Calculated properties

r2SCAN meta-GGA gives Mg4BiSbN (space group Cmcm, orthorhombic) a number of electrons in occupied 5p states per Sb atom of 4.6, a band center ε_5p − EF of occupied Sb states of -2.06 eV, a number of electrons in occupied 2p states per N atom of 5.0 and a band center ε_2p − EF of occupied N states of -3.08 eV. r2SCAN+rVV10 predicts that C17H13N3O6 (space group P-1, triclinic) has a number of electrons in occupied 2p states per N atom of 1.8 and a N 2p-band center vs. VBM (occupied states) of -8.34 eV. r2SCAN+U gives brannerite-type CuV2O6 (space group C2/m, monoclinic) a number of electrons in occupied 3d states per Cu atom of 9.1, a Cu 3d-band center vs. VBM (occupied states) of -3.23 eV, a number of electrons in occupied 3d states per V atom of 2.9, a V 3d-band center vs. VBM (occupied states) of -3.38 eV, a number of electrons in occupied 2p states per O atom of 4.8 and an O 2p-band center vs. VBM (occupied states) of -2.55 eV. r2SCAN meta-GGA predicts that CaRuAsF (space group P4/nmm, tetragonal) has a number of electrons in occupied 2p states per F atom of 5.8 and a band center ε_2p − EF of occupied F states of -7.02 eV. r2SCAN meta-GGA gives TaMnSi2 (space group Immm) a number of electrons in occupied 5d states per Ta atom of 4.2, a band center ε_5d − EF of occupied Ta states of -3.25 eV, a number of electrons in occupied 3d states per Mn atom of 6.1, a band center ε_3d − EF of occupied Mn states of -2.32 eV, a number of electrons in occupied 3p states per Si atom of 2.8 and a band center ε_3p − EF of occupied Si states of -4.64 eV. r2SCAN+U predicts that Fr2KCeF6 (space group Fm-3m) has a number of electrons in occupied 3p states per K atom of 6.0, a K 3p-band center vs. VBM (occupied states) of -13.60 eV, a number of electrons in occupied 5d states per Ce atom of 1.0, a Ce 5d-band center vs. VBM (occupied states) of -6.05 eV, a number of electrons in occupied 4f states per Ce atom of 1.2 and a Ce 4f-band center vs. VBM (occupied states) of -0.53 eV. r2SCAN meta-GGA gives Y2WCrSi2C (space group Cm) a number of electrons in occupied 4d states per Y atom of 2.1, a number of electrons in occupied 5d states per W atom of 5.0, a band center ε_5d − EF of occupied W states of -2.82 eV, a number of electrons in occupied 3d states per Cr atom of 5.1, a band center ε_3d − EF of occupied Cr states of -2.04 eV and a number of electrons in occupied 3p states per Si atom of 3.0. r2SCAN+rVV10 gives In2SiF8 (space group C2/m) a number of electrons in occupied 2p states per F atom of 5.6 and a F 2p-band center vs. VBM (occupied states) of -4.35 eV. r2SCAN meta-GGA gives LaCu5Ga2 (space group Immm, orthorhombic) a number of electrons in occupied 5d states per La atom of 2.3, a band center ε_5d − EF of occupied La states of -2.36 eV, a number of electrons in occupied 4f states per La atom of 0.2, a band center ε_4f − EF of occupied La states of -1.82 eV, a number of electrons in occupied 3d states per Cu atom of 9.7 and a band center ε_3d − EF of occupied Cu states of -3.09 eV. r2SCAN+U predicts that PbCoHBP2O9 (space group P-1, triclinic) has a number of electrons in occupied 6s states per Pb atom of 1.9, a Pb 6s-band center vs. VBM (occupied states) of -5.57 eV, a number of electrons in occupied 6p states per Pb atom of 0.8, a Pb 6p-band center vs. VBM (occupied states) of -4.03 eV, a number of electrons in occupied 3d states per Co atom of 7.2 and a Co 3d-band center vs. VBM (occupied states) of -2.18 eV. r2SCAN+U gives Sr2CuO2(CO3) (space group I4/m) a number of electrons in occupied 3d states per Cu atom of 9.2, a Cu 3d-band center vs. VBM (occupied states) of -3.70 eV, a number of electrons in occupied 2p states per C atom of 1.4, a C 2p-band center vs. VBM (occupied states) of -7.39 eV, a number of electrons in occupied 2p states per O atom of 5.0 and an O 2p-band center vs. VBM (occupied states) of -3.54 eV. r2SCAN meta-GGA predicts that LiNH2SO3 (space group Pca21, orthorhombic) has a number of electrons in occupied 2p states per N atom of 4.3, a N 2p-band center vs. VBM (occupied states) of -4.01 eV, a number of electrons in occupied 1s states per H atom of 0.5, a H 1s-band center vs. VBM (occupied states) of -6.73 eV, a number of electrons in occupied 3p states per S atom of 1.3 and a S 3p-band center vs. VBM (occupied states) of -6.37 eV. r2SCAN meta-GGA gives Ca8NiAg2 (space group C2/m) a number of electrons in occupied 3d states per Ni atom of 9.3, a band center ε_3d − EF of occupied Ni states of -1.55 eV, a number of electrons in occupied 4d states per Ag atom of 9.9 and a band center ε_4d − EF of occupied Ag states of -5.12 eV. r2SCAN meta-GGA predicts that Hf3CoN (space group Cmcm, orthorhombic) has a number of electrons in occupied 5d states per Hf atom of 2.9, a band center ε_5d − EF of occupied Hf states of -2.39 eV, a number of electrons in occupied 3d states per Co atom of 7.8, a band center ε_3d − EF of occupied Co states of -2.17 eV, a number of electrons in occupied 2p states per N atom of 4.1 and a band center ε_2p − EF of occupied N states of -5.10 eV. r2SCAN meta-GGA gives Pt6Cu5P (space group C2/m, monoclinic) a number of electrons in occupied 5d states per Pt atom of 9.1, a band center ε_5d − EF of occupied Pt states of -3.45 eV, a number of electrons in occupied 3d states per Cu atom of 9.7, a band center ε_3d − EF of occupied Cu states of -2.44 eV, a number of electrons in occupied 3p states per P atom of 3.4 and a band center ε_3p − EF of occupied P states of -6.25 eV. r2SCAN meta-GGA predicts that 6H-perovskite Ba3YRu2O9 has a number of electrons in occupied 5p states per Ba atom of 5.9, a Ba 5p-band center vs. VBM (occupied states) of -12.12 eV, a number of electrons in occupied 4d states per Y atom of 1.3, an Y 4d-band center vs. VBM (occupied states) of -3.80 eV, a number of electrons in occupied 4d states per Ru atom of 5.7 and a Ru 4d-band center vs. VBM (occupied states) of -4.38 eV. r2SCAN+rVV10 gives Cs2TeS2 (space group Cmc21, orthorhombic) a number of electrons in occupied 5p states per Cs atom of 6.0, a Cs 5p-band center vs. VBM (occupied states) of -8.42 eV, a number of electrons in occupied 5s states per Te atom of 1.8, a Te 5s-band center vs. VBM (occupied states) of -11.21 eV, a number of electrons in occupied 5p states per Te atom of 3.9 and a number of electrons in occupied 3p states per S atom of 4.9. r2SCAN meta-GGA predicts that ScCrRh2 (space group P4/mmm, tetragonal) has a number of electrons in occupied 3d states per Sc atom of 1.8, a band center ε_3d − EF of occupied Sc states of -2.77 eV, a number of electrons in occupied 3d states per Cr atom of 4.8, a band center ε_3d − EF of occupied Cr states of -1.88 eV, a number of electrons in occupied 4d states per Rh atom of 8.4 and a band center ε_4d − EF of occupied Rh states of -2.71 eV. r2SCAN meta-GGA gives La4AgGa12 (space group Im-3m) a number of electrons in occupied 4s states per Ga atom of 1.1, a band center ε_4s − EF of occupied Ga states of -5.90 eV, a number of electrons in occupied 4p states per Ga atom of 1.9 and a band center ε_4p − EF of occupied Ga states of -2.93 eV. r2SCAN meta-GGA gives Sc6Mg5Ge (space group Cmmm) a number of electrons in occupied 3d states per Sc atom of 2.1, a band center ε_3d − EF of occupied Sc states of -1.10 eV, a number of electrons in occupied 4s states per Ge atom of 1.5, a band center ε_4s − EF of occupied Ge states of -8.78 eV, a number of electrons in occupied 4p states per Ge atom of 3.6 and a band center ε_4p − EF of occupied Ge states of -2.70 eV. r2SCAN meta-GGA gives SrNiSi (space group P21/c) a number of electrons in occupied 3d states per Ni atom of 9.0, a band center ε_3d − EF of occupied Ni states of -2.14 eV, a number of electrons in occupied 3p states per Si atom of 3.5 and a band center ε_3p − EF of occupied Si states of -2.56 eV. r2SCAN+rVV10 gives HgSb2 (space group I41/amd, tetragonal) a number of electrons in occupied 5d states per Hg atom of 9.9, a band center ε_5d − EF of occupied Hg states of -7.28 eV, a number of electrons in occupied 5s states per Sb atom of 1.8, a band center ε_5s − EF of occupied Sb states of -9.18 eV, a number of electrons in occupied 5p states per Sb atom of 3.4 and a band center ε_5p − EF of occupied Sb states of -3.13 eV. r2SCAN meta-GGA gives SrCu4Zn8 (space group I4/mmm, tetragonal) a number of electrons in occupied 3d states per Cu atom of 9.8, a band center ε_3d − EF of occupied Cu states of -3.35 eV, a number of electrons in occupied 3d states per Zn atom of 10 and a band center ε_3d − EF of occupied Zn states of -7.61 eV. r2SCAN meta-GGA predicts that CaCr2O7 (space group P21) has a number of electrons in occupied 3d states per Cr atom of 3.9, a Cr 3d-band center vs. VBM (occupied states) of -3.71 eV, a number of electrons in occupied 2p states per O atom of 4.7 and an O 2p-band center vs. VBM (occupied states) of -2.19 eV.